Compound	Symmetry	Case	Method	Remark	Result
Al2C	P63/mmc	-	PBEsol+D3(BJ)	-	E_form 0.0 eV/atom
Co2NiFeZr8	P422	-	PET-OMat-S (machine-learned potential)	-	E_form -0.2 eV/atom
Cs3HF2	P-3m1	-	r2SCAN	doubtful	calculated band gap E_g 3.6 eV
Al6AsPS4	C2/m	-	PET-MAD-S 1.6 (machine-learned potential)	without LO-TO splitting	ω_max(Γ) 381 1/cm
AuKRbAs	P21/m	-	LDA	doubtful: it includes the strain energy of another functional's geometry	E_form -0.5 eV/atom
Ba2WAlO6	Fm-3m	-	PET-MAD-S 1.6 (machine-learned potential)	-	mean atomic volume 12 A^3/atom
In5N4P	R3m	-	HSE06	-	E_form 0.1 eV/atom
Sc3CoAl3Ge2	P-62m	+1% biaxial strain in the (10-10) plane	PBEsol	-	average DOS within approximately ±0.2 eV of the Fermi level 0.319 states/eV per atom; energy relative to the unstrained structure 2.444 meV per atom; half-trace of the in-plane stress tensor (compression negative) 2.304 GPa
rock-salt TaC	Fm-3m	+3% uniaxial strain along [111]	PBEsol	without LO-TO splitting	ω_max(Γ) 548 1/cm
TaZr5	P-62m	-	HISS	doubtful: the cell is unstable against strain in DFT	arithmetic mean of the Voigt and Reuss shear moduli 43.81 GPa; VRH-averaged elastic modulus E 116.7 GPa; elastic modulus C11 165.1 GPa; elastic modulus C12 105.8 GPa; elastic modulus C13 69.10 GPa; elastic modulus C33 227.3 GPa
AgLi3Sr3BaAs4	Cm	-	PET-MAD-S 1.6 (machine-learned potential)	-	mean atomic volume 25 A^3/atom
TePI	P3m1	-	LDA	-	bulk elastic modulus 32 GPa
CTiV	P-3m1	2 + 2 superlattice	HSE06	-	calculated band gap E_g 0.0 eV
AlInPAs	Pmm2	on the lattice of InGaPAs	HSE06	without LO-TO splitting	ω_max(Γ) 418 1/cm
Zn3Cd2S2Te3	R3m	+2.4% biaxial strain in the (0001) plane	r2SCAN	-	minimum optical phonon frequency ω_min at the Γ point (imaginary modes negative) 25.89 1/cm
CsHO	Cmc21	+1.5% biaxial strain in the (001) plane	r2SCAN+D3(BJ)	-	static k value 11